Q: What does HSE06 give for LaFe2Al (R-3m, No. 166)?
A: The calculated band gap is 0.00 eV.

Task: estimate the r²SCAN result for Ti3Si5 (P-62m) (on the lattice of Sc3Si5).
Answer: calculated band gap 0.00 eV